First-principles data

With r2SCAN, we obtain for the 96 O atoms in amorphous InGaZnO4 with a low mass density of 5.53 g cm⁻³ (pristine structure from quench run 1) (remark: not checked against measurements; a learned potential made the glass) a mean initial-state 1s binding energy of the 8 O atoms bound to 2 Ga and 1 Zn minus that of all O atoms of 0.22 eV, a mean initial-state O 1s BE shift of the 3 atoms with 3 Ga nearest neighbors (vs. the overall O mean) of 0.34 eV, a mean initial-state 1s binding energy of the 6 O atoms bound to 2 In and 1 Ga minus that of all O atoms of 0.11 eV, a mean deviation of the initial-state 1s binding energy from the all-oxygen average for the 6 oxygen atoms bonded to 2 In, 1 Ga and 1 Zn of 0.03 eV, a mean initial-state 1s binding energy of the 3 O atoms bound to 2 In and 1 Zn minus that of all O atoms of -0.49 eV and a mean initial-state 1s binding energy of the 9 O atoms bound to 2 In and 2 Zn minus that of all O atoms of -0.15 eV.